[r2SCAN+rVV10] Cl-covered Si(001)-2×1, band of the Si-Cl stretch of Cl bonded to Si (one mode per cell) at the reacting site before the step SiCl2(g) + Cl* → SiCl3* (at a surface Si atom), 2.4 nm² cell: harmonic frequency = 549 1/cm